Calculated properties

According to PET-OMat-S (machine-learned potential), ordered PbMgS0.5TeSe0.5 (space group Amm2) has a cell volume per atom of 30 A^3/atom.

At the r2SCAN level, TiNbO4 (space group I-4m2) (-2% uniaxial strain along [001]) shows a cell volume per atom of 12 A^3/atom.

At the HSE06 level, GaSiTa2 (space group R3m) shows a cell volume per atom of 17 A^3/atom.

At the r2SCAN level, CdZnSc4O8 (space group F-43m) shows a cell volume per atom of 12 A^3/atom.

According to r2SCAN, Co3GaSc2 (space group R-3m) (5 GPa) has a cell volume per atom of 13 A^3/atom.

According to AM05, AlNiRuTi (space group P4mm) has a cell volume per atom of 13 A^3/atom.

According to PBEsol, AlMoTaTi (space group Pmmm) (remark: doubtful: it relaxed to a cell whose proportions differ from the given one's by over 8%) has a cell volume per atom of 16 A^3/atom.

At the HSE06 level, ordered CuGe2Sb2.5As0.5 (space group Cm) shows a cell volume per atom of 27 A^3/atom.

According to HSE06, Cu2HgSeSiTe3 (space group Cm) (-2.4% uniaxial strain parallel to [100]) has a cell volume per atom of 26 A^3/atom.

At the MACE-MPA-0 (machine-learned potential) level, pyrite-type platinum pernitride (-1.5% uniaxial strain parallel to [001]) shows a cell volume per atom of 10 A^3/atom.

At the MACE-MPA-0 (machine-learned potential) level, CoNiSi2 (space group Pmc21) shows a cell volume per atom of 12 A^3/atom.

According to r2SCAN+SOC, Co4Ni4AsP3 (space group I4mm) has a cell volume per atom of 11 A^3/atom.

According to PET-OMat-S (machine-learned potential), CHf3N3Zr (space group Pm-3m) has a cell volume per atom of 12 A^3/atom.

At the LDA level, Ge2NSc2Y2 (space group I4/mmm) shows a cell volume per atom of 19 A^3/atom.

At the PBEsol level, O8SnTi3 (space group Immm) shows a cell volume per atom of 11 A^3/atom.

According to r2SCAN, NaLaO2 (space group R3m) has a cell volume per atom of 17 A^3/atom.